Compound, Symmetry, System, Method, Result
tetragonal zirconium titanium nitride (Zr2TiN3), #139, -, DFT (PBE), lattice parameter a 3.188 angstrom; length of lattice vector c 13.50 angstrom
hexagonal scandium niobium indium carbide (ScNbInC), #186, -, SevenNet-0 (machine-learned potential), polycrystalline shear modulus in the Voigt-Reuss-Hill approximation 39.37 GPa; Hill Young's modulus EH 106.6 GPa; C11 179.3 GPa; C12 94.63 GPa; C13 91.00 GPa; C33 180.8 GPa
rhombohedral dibarium nitride (Ba2N), #166, "(11-20) facet, t_film = 10.1 Å", DFT (PBE), mean nearest-neighbour distance 2.537 angstrom; slab thickness d between the centres of the outermost atoms 8.359 angstrom; shortest interatomic distance 2.467 angstrom
trigonal indium gallium aluminum arsenide (InGaAlAs3), #156, "(11-20) facet, t_film = 8.2 Å", r2SCAN+rVV10, CBM depth below vacuum 4.0 eV